Simulation summary

compound  symmetry  functional  result
Ca2PbOsO6  R3  DFT-r2SCAN  osmium electric field gradient (V$_{zz}$) 2.89 ×10²¹ V/m²; quadrupole asymmetry parameter for osmium 0.00; magnitude of the Os quadrupole coupling constant 60.1 MHz; highest nuclear quadrupole resonance frequency of osmium 30.0 MHz
FrPtSb  P2$_{1}$/c  r²SCAN+rVV10  platinum electric field gradient (V$_{zz}$) -21.7 ×10²¹ V/m²; quadrupole asymmetry parameter for platinum 0.57
Na$_{2}$HgPdCl$_{6}$  P1  r²SCAN+rVV10  mercury electric field gradient (V$_{zz}$) -45.0 ×10²¹ V/m²; quadrupole asymmetry parameter for mercury 0.11; magnitude of the Hg quadrupole coupling constant 421 MHz; highest nuclear quadrupole resonance frequency of mercury 211 MHz
Y$_{4}$MgAuZn$_{2}$  R-3m  DFT-r2SCAN  gold electric field gradient (V$_{zz}$) 13.5 ×10²¹ V/m²; quadrupole asymmetry parameter for gold 0.00
Ba6PtAu  P-31c  DFT-r2SCAN  gold electric field gradient (V$_{zz}$) 1.75 ×10²¹ V/m²; quadrupole asymmetry parameter for gold 0.00; magnitude of the Au quadrupole coupling constant 23.1 MHz; highest nuclear quadrupole resonance frequency of gold 11.6 MHz
Bi$_{2}$SbTe$_{3}$  P-3m1  r²SCAN+rVV10  antimony electric field gradient (V$_{zz}$) 0.39 ×10²¹ V/m²; magnitude of the Sb quadrupole coupling constant 5.11 MHz; highest nuclear quadrupole resonance frequency of antimony 1.53 MHz
FrOs$_{2}$O$_{6}$  Fd-3m  DFT-r2SCAN  osmium electric field gradient (V$_{zz}$) -11.3 ×10²¹ V/m²; quadrupole asymmetry parameter for osmium 0.24; magnitude of the Os quadrupole coupling constant 235 MHz; highest nuclear quadrupole resonance frequency of osmium 119 MHz
BaScPt2Ga2  P-3m1  DFT-r2SCAN  platinum electric field gradient (V$_{zz}$) 28.4 ×10²¹ V/m²; quadrupole asymmetry parameter for platinum 0.00
Rb$_{5}$Au$_{2}$OCl  Immm  r²SCAN+rVV10  gold electric field gradient (V$_{zz}$) -1.44 ×10²¹ V/m²; quadrupole asymmetry parameter for gold 0.71; magnitude of the Au quadrupole coupling constant 19.0 MHz; highest nuclear quadrupole resonance frequency of gold 10.3 MHz
Cs$_{6}$AuCl$_{5}$  C2/m  r²SCAN+rVV10  gold electric field gradient (V$_{zz}$) -0.193 ×10²¹ V/m²; quadrupole asymmetry parameter for gold 0.10; magnitude of the Au quadrupole coupling constant 2.56 MHz; highest nuclear quadrupole resonance frequency of gold 1.28 MHz
La$_{3}$Mg$_{3}$Pt$_{2}$Cu  P-62m  DFT-r2SCAN  platinum electric field gradient (V$_{zz}$) 27.2 ×10²¹ V/m²; quadrupole asymmetry parameter for platinum 0.00
NiAgAu  P4/nmm  DFT-r2SCAN  gold electric field gradient (V$_{zz}$) 0.86 ×10²¹ V/m²; quadrupole asymmetry parameter for gold 0.00; magnitude of the Au quadrupole coupling constant 11.4 MHz; highest nuclear quadrupole resonance frequency of gold 5.72 MHz
MnAuAl$_{2}$  P4/mmm  DFT-r2SCAN  gold electric field gradient (V$_{zz}$) 3.59 ×10²¹ V/m²; quadrupole asymmetry parameter for gold 0.00
RhPtZn$_{6}$  Fmmm  DFT-r2SCAN  platinum electric field gradient (V$_{zz}$) -17.6 ×10²¹ V/m²; quadrupole asymmetry parameter for platinum 0.58
Sc3Au2Zn4  C2/m  DFT-r2SCAN  gold electric field gradient (V$_{zz}$) 35.1 ×10²¹ V/m²; quadrupole asymmetry parameter for gold 0.09; magnitude of the Au quadrupole coupling constant 464 MHz; highest nuclear quadrupole resonance frequency of gold 232 MHz
La$_{2}$PtAl$_{3}$  P6$_{3}$/mmc  DFT-r2SCAN  platinum electric field gradient (V$_{zz}$) -3.76 ×10²¹ V/m²; quadrupole asymmetry parameter for platinum 0.00
Ni6Pt2Ge  C2/m  DFT-r2SCAN  platinum electric field gradient (V$_{zz}$) 4.97 ×10²¹ V/m²; quadrupole asymmetry parameter for platinum 0.92
Ni$_{9}$PtGe$_{2}$  P4/mmm  DFT-r2SCAN  platinum electric field gradient (V$_{zz}$) 1.42 ×10²¹ V/m²; quadrupole asymmetry parameter for platinum 0.00
Pd$_{6}$PtAg$_{2}$  C2/m  DFT-r2SCAN  platinum electric field gradient (V$_{zz}$) -0.96 ×10²¹ V/m²; quadrupole asymmetry parameter for platinum 0.77
La$_{4}$IrSe$_{3}$  Cmmm  r²SCAN+rVV10  iridium electric field gradient (V$_{zz}$) 44.5 ×10²¹ V/m²; quadrupole asymmetry parameter for iridium 0.57; magnitude of the Ir quadrupole coupling constant 879 MHz; highest nuclear quadrupole resonance frequency of iridium 462 MHz
GdAuSnTe$_{3}$  Cmcm  r²SCAN+rVV10  gold electric field gradient (V$_{zz}$) 4.47 ×10²¹ V/m²; quadrupole asymmetry parameter for gold 0.51
Ti$_{8}$PtSn$_{2}$  C2/m  DFT-r2SCAN  platinum electric field gradient (V$_{zz}$) 34.4 ×10²¹ V/m²; quadrupole asymmetry parameter for platinum 0.04
TiNiPdAu  I-4m2  DFT-r2SCAN  palladium electric field gradient (V$_{zz}$) -0.08 ×10²¹ V/m²; magnitude of the Pd quadrupole coupling constant 1.34 MHz; highest nuclear quadrupole resonance frequency of palladium 0.401 MHz
Ca$_{2}$Pt$_{3}$AuZn$_{4}$  P-4m2  DFT-r2SCAN  gold electric field gradient (V$_{zz}$) 21.1 ×10²¹ V/m²; quadrupole asymmetry parameter for gold 0.00
Sc6IrSb2  P-62m  DFT-r2SCAN  iridium electric field gradient (V$_{zz}$) 21.1 ×10²¹ V/m²; quadrupole asymmetry parameter for iridium 0.00; magnitude of the Ir quadrupole coupling constant 416 MHz; highest nuclear quadrupole resonance frequency of iridium 208 MHz; antimony electric field gradient (V$_{zz}$) -0.35 ×10²¹ V/m²
Pt$_{4}$Cu$_{3}$Al  I4/mmm  DFT-r2SCAN  platinum electric field gradient (V$_{zz}$) 11.8 ×10²¹ V/m²; quadrupole asymmetry parameter for platinum 0.79
BaIrSnGe  P4/nmm  DFT-r2SCAN  iridium electric field gradient (V$_{zz}$) 13.5 ×10²¹ V/m²; quadrupole asymmetry parameter for iridium 0.00
La$_{3}$Au$_{2}$In  P4/mmm  DFT-r2SCAN  gold electric field gradient (V$_{zz}$) 1.83 ×10²¹ V/m²; quadrupole asymmetry parameter for gold 0.00; magnitude of the Au quadrupole coupling constant 24.2 MHz; highest nuclear quadrupole resonance frequency of gold 12.1 MHz
Cu2HgGeTe3S  Cm  r²SCAN+rVV10  mercury electric field gradient (V$_{zz}$) 8.60 ×10²¹ V/m²; quadrupole asymmetry parameter for mercury 0.82
Sr$_{2}$Mg$_{3}$Ir$_{2}$  C2/m  DFT-r2SCAN  iridium electric field gradient (V$_{zz}$) 16.0 ×10²¹ V/m²; quadrupole asymmetry parameter for iridium 0.94
Zr$_{3}$AuS  Cmcm  DFT-r2SCAN  gold electric field gradient (V$_{zz}$) -23.6 ×10²¹ V/m²; quadrupole asymmetry parameter for gold 0.76; magnitude of the Au quadrupole coupling constant 312 MHz; highest nuclear quadrupole resonance frequency of gold 170 MHz
Hf$_{4}$IrPd  P4/mcc  DFT-r2SCAN  hafnium electric field gradient (V$_{zz}$) 19.2 ×10²¹ V/m²; quadrupole asymmetry parameter for hafnium 0.75; magnitude of the Hf quadrupole coupling constant 1567 MHz; highest nuclear quadrupole resonance frequency of hafnium 316 MHz; iridium electric field gradient (V$_{zz}$) -18.4 ×10²¹ V/m²; quadrupole asymmetry parameter for iridium 0.00